{"compound": "amorphous-phase InGaZnO₄", "system": "O atom (bonded to 2 In, 1 Ga and 1 Zn; 2.91 Å from the defect) at interstitial H (charge -1; as H on metal; nearest metals Zn at 1.7 Å, In at 2.1 Å, Zn at 2.9 Å, Ga at 3.0 Å and In at 3.2 Å)", "method": "HSE06 on r2SCAN geometries", "remark": "such values missed their lab check; a learned potential made the glass; usually not the lowest form at this charge; includes a lasting rearrangement of the glass", "C_Q(¹⁷O) [MHz]": -1.50}
{"compound": "a-In–Ga–Zn–O with cation ratio In:Ga:Zn = 2:1:1", "system": "O atom (bonded to 3 In and 1 Ga; 2.61 Å from the defect) at interstitial H (charge -1; as H on metal; nearest metals In at 1.8 Å, In at 1.9 Å, Ga at 2.8 Å, In at 3.4 Å and Ga at 3.5 Å)", "method": "LAK on r2SCAN geometries", "remark": "such values missed their lab check; a learned potential made the glass; usually not the lowest form at this charge; the sign means little, as η is near 1", "C_Q(¹⁷O) [MHz]": 1.64}
{"compound": "a-In–Ga–Zn–O with cation ratio In:Ga:Zn = 4:1:1", "system": "O atom (bonded to 3 In and 1 Ga; 2.87 Å from the defect) at interstitial H (charge +1; as a hydroxyl; nearest metals Ga at 2.4 Å, In at 2.6 Å, In at 2.6 Å, In at 2.9 Å and Ga at 3.2 Å)", "method": "r2SCAN", "remark": "such values missed their lab check; a learned potential made the glass", "C_Q(¹⁷O) [MHz]": -3.59, "electric field gradient asymmetry parameter": 0.24}
{"compound": "amorphous In-Ga-Zn oxide (In:Ga:Zn = 2:3:1)", "system": "O atom (bonded to 2 In and 1 Ga; 3.05 Å from the defect) at an O vacancy holding two H (charge +2; as one H on metal and a hydroxyl; the missing O was bonded to 2 In, 1 Ga and 1 Zn; nearest metals Ga at 1.8 Å, In at 2.2 Å, Zn at 2.5 Å, In at 2.5 Å and In at 3.6 Å)", "method": "HSE06 on r2SCAN geometries", "remark": "such values missed their lab check; a learned potential made the glass", "C_Q(¹⁷O) [MHz]": 6.48}
{"compound": "a-In–Ga–Zn–O with cation ratio In:Ga:Zn = 3:1:2", "system": "O atom (bonded to 1 In and 2 Ga at 1.83 to 2.16 Å), defect-free, quenched sample 7", "method": "r2SCAN with semicore states", "remark": "such values missed their lab check; a learned potential made the glass", "C_Q(¹⁷O) [MHz]": 5.43}
{"compound": "a-In–Ga–Zn–O with cation ratio In:Ga:Zn = 10:1:1", "system": "O atom (bonded to 3 In at 2.08 to 2.17 Å) (the lower in coupling of 2 such), defect-free, quenched sample 4", "method": "HSE06 on r2SCAN geometries", "remark": "such values missed their lab check; a learned potential made the glass", "C_Q(¹⁷O) [MHz]": 4.55}
{"compound": "non-crystalline In-Zn oxide of metal composition In:Zn = 5:1", "system": "O atom (bonded to 2 In and 1 Zn; 3.44 Å from the defect) at interstitial H (charge +1; as a hydroxyl; nearest metals In at 2.4 Å, In at 2.5 Å, In at 2.6 Å, In at 2.8 Å and In at 3.3 Å)", "method": "LAK on r2SCAN geometries", "remark": "such values missed their lab check; a learned potential made the glass", "C_Q(¹⁷O) [MHz]": 3.89}
{"compound": "amorphous-phase Ga₂O₃", "system": "O atom (bonded to 3 Ga at 1.84 to 1.87 Å), defect-free, quenched sample 4", "method": "r2SCAN", "remark": "such values missed their lab check; a learned potential made the glass", "C_Q(¹⁷O) [MHz]": 5.83, "electric field gradient asymmetry parameter": 0.13}
{"compound": "a-In–Ga–Zn–O with cation ratio In:Ga:Zn = 4:2:3", "system": "O atom (bonded to 3 In; 2.77 Å from the defect) at an O vacancy (charge 0; the missing O was bonded to 2 In and 2 Ga; nearest metals Ga at 1.5 Å, Ga at 1.9 Å, In at 2.4 Å, In at 2.5 Å and Zn at 3.5 Å)", "method": "r2SCAN", "remark": "such values missed their lab check; a learned potential made the glass; it may ionize in a larger cell", "C_Q(¹⁷O) [MHz]": 4.66, "electric field gradient asymmetry parameter": 0.05}
{"compound": "a-In–Ga–Zn–O with cation ratio In:Ga:Zn = 1:1:2", "system": "O atom (bonded to 1 Ga and 2 Zn; 3.86 Å from the defect) at an O vacancy holding two H (charge +2; as one H on metal and a hydroxyl; the missing O was bonded to 2 In and 2 Zn; nearest metals Zn at 1.8 Å, In at 2.1 Å, In at 2.4 Å, Zn at 3.0 Å and Ga at 3.4 Å)", "method": "r2SCAN", "remark": "such values missed their lab check; a learned potential made the glass", "C_Q(¹⁷O) [MHz]": 4.51, "electric field gradient asymmetry parameter": 0.76}